With PBE0-D3(BJ) on r2SCAN+rVV10 geometries, we obtain for the reaction Si-O + HBr → Si-Br + H-O of one molecule with one Si-O bond in amorphous Si40O70 cell representing SiOₓ at x = 1.75 (scission of one 1.64 Å bond chosen for its low-energy product, with 4 O around the attacked silicon and 2 Si subtending 128° at the leaving oxygen) (remark: the glass is a bond-switching model) a theoretical gap of the cell at Γ (before the molecule comes) of 6.75 eV, a theoretical gap of the cell at Γ (with the molecule beside it, before it reacts) of 6.75 eV and a theoretical gap of the cell at Γ (in the product) of 6.81 eV.
With PBE0-D3(BJ) on r2SCAN+rVV10 geometries, we obtain for the reaction Ta-N + HCl → Ta-Cl + H-N of one molecule with one Ta-N bond in a-Ta3N5 (at one 1.94 Å bond selected for low product energy, attacked Ta coordinated by 5 N, leaving N by 3 Ta, Ta–N–Ta angles of 100° and 102° to the breaking bond) (remark: a learned potential made the glass) a theoretical gap of the cell at Γ (before the molecule comes) of 3.08 eV.
With PBE0-D3(BJ) on r2SCAN+rVV10 geometries, we obtain for the reaction Si-O + HBr → Si-Br + H-O of one molecule with one Si-O bond in a-SiO2 with OH:Si = 1:6 (Si36O75H6 cell) (single reaction site picked for a low TS: breaking bond 1.64 Å, first shell of attacked Si 4 O, first shell of leaving O 2 Si, angle at leaving atom 125°) (remark: the glass is a bond-switching model) a theoretical gap of the cell at Γ (before the molecule comes) of 8.32 eV, a theoretical gap of the cell at Γ (with the molecule beside it, before it reacts) of 7.42 eV and a theoretical gap of the cell at Γ (in the product) of 7.46 eV.
With r2SCAN+rVV10, we obtain for the reaction B-O + H2S → B-SH + H-O of one molecule with one B-O bond in borophosphosilicate glass (BPSG) with 3 B and 2 P atoms per 14 Si atoms (Si28B6P4O75 cell) (for one 1.37 Å B–O bond chosen for a low-energy transition state, attacked B bonded to 3 O, leaving O bonded to 1 B and 1 Si with a bond angle of 127°) (remark: the glass is a bond-switching model) a theoretical gap of the cell at Γ (before the molecule comes) of 5.78 eV, a theoretical gap of the cell at Γ (with the molecule beside it, before it reacts) of 4.75 eV, a theoretical gap of the cell at Γ (at the transition state) of 5.33 eV and a theoretical gap of the cell at Γ (in the product) of 4.79 eV.
With PBE0-D3(BJ) on r2SCAN+rVV10 geometries, we obtain for the reaction Hf-O + HBr → Hf-Br + H-O of one molecule with one Hf-O bond in a-HfSiO4 (a single typical 2.02 Å bond between the attacked Hf (bound to 6 O) and the leaving O (bound to 3 Hf, angles to the bond 113° and 147°)) (remark: a learned potential made the glass) a theoretical gap of the cell at Γ (before the molecule comes) of 6.71 eV.
With r2SCAN+rVV10, we obtain for the reaction Si-C + CH3OH → Si-OCH3 + H-C of one molecule with one Si-C bond in hydrogenated amorphous silicon carbide (SiC:H) with 42% H (modelled as Si40C44H60) (at one 1.89 Å bond picked as typical, with the attacked Si bonded to 4 C, and the leaving C to 2 H and 2 Si at angles of 105°, 107° and 115° to the bond) (remark: the glass is a bond-switching model; the highest of 2 saddles; a higher saddle may lie on the way) a theoretical gap of the cell at Γ (at the transition state) of 2.38 eV.
Calculations on the reaction Al-N + NH3 → Al-NH2 + H-N of one molecule with one Al-N bond in a-Al3O3N (r(Al–N) = 2.04 Å, one bond selected for low ETS, attacked Al CN = 1 (O) + 3 (N), leaving N CN = 4 (Al), θ(Al–N–Al) = 107°/110°/112° to this bond) with PBE0-D3(BJ) on r2SCAN+rVV10 geometries (remark: a learned potential made the glass) yield a theoretical gap of the cell at Γ (before the molecule comes) of 5.61 eV, a theoretical gap of the cell at Γ (with the molecule beside it, before it reacts) of 5.16 eV, a theoretical gap of the cell at Γ (at the transition state) of 5.32 eV and a theoretical gap of the cell at Γ (in the product) of 5.83 eV.
With PBE0-D3(BJ) on r2SCAN+rVV10 geometries, we obtain for the reaction W-O + H2S → W-SH + H-O of one molecule with one W-O bond in a-WO3 (one representative site, d(W–O) = 2.02 Å, ∠W–O–W = 170°, attacked W bound to 5 O, leaving O to 2 W) (remark: a learned potential made the glass; its cells are open ones, with large voids; the attacked bond doesn't fully break) a theoretical gap of the cell at Γ (at the transition state) of 2.95 eV and a theoretical gap of the cell at Γ (in the product) of 3.96 eV.
Calculations on the reaction Zr-O + CH3OH → Zr-OCH3 + H-O of one molecule with one Zr-O bond in a-ZrO2 (site picked for a low product: 2.18 Å bond, attacked Zr coordinated by 6 O, leaving O coordinated by 4 Zr at 100°, 103°, 106° to the bond) with PBE0-D3(BJ) on r2SCAN+rVV10 geometries (remark: a learned potential made the glass) yield a theoretical gap of the cell at Γ (before the molecule comes) of 6.01 eV and a theoretical gap of the cell at Γ (with the molecule beside it, before it reacts) of 5.98 eV.
Calculations on the reaction Ge-Ge + H2 → Ge-H + H-Ge of one molecule with one Ge-Ge bond in a-GeSe (at one 2.52 Å bond picked as typical, with the attacked Ge bonded to 4 Ge, and the leaving Ge to 2 Se and 2 Ge at angles of 85°, 114° and 120° to the bond) with r2SCAN+rVV10 (remark: a learned potential made the glass) yield a theoretical gap of the cell at Γ (before the molecule comes) of 0.94 eV, a theoretical gap of the cell at Γ (with the molecule beside it, before it reacts) of 0.95 eV and a theoretical gap of the cell at Γ (in the product) of 0.97 eV.
With r2SCAN+rVV10, we obtain for the reaction La-O + CH3OH → La-OCH3 + H-O of one molecule with one La-O bond in a-LaAlO3 (for cleavage of one typical La–O bond of length 2.68 Å, La center bound to 6 O, departing O bound to 1 Al and 3 La, angles at O of 92°, 100° and 141° to the bond) (remark: a learned potential made the glass) a theoretical gap of the cell at Γ (before the molecule comes) of 3.95 eV and a theoretical gap of the cell at Γ (with the molecule beside it, before it reacts) of 3.75 eV.
Calculations on the reaction Si-O + H2 → Si-H + H-O of one molecule with one Si-O bond in a-Zn2SiO4 (for one 1.6 Å Si–O bond chosen for a low-energy transition state, attacked Si bonded to 4 O, leaving O bonded to 1 Si and 1 Zn with a bond angle of 109°) with r2SCAN+rVV10 (remark: a learned potential made the glass; reducing the cations instead may be far more favourable) yield a theoretical gap of the cell at Γ (in the product) of 2.88 eV.